Calculated properties

## Na3MgHP2O8 (P-1), Ge-for-P substitution, 1 of 6 replaced
PBEsol results
total magnetic moment per cell: 1 μB
maximum atom-resolved spin moment: 0.226 μB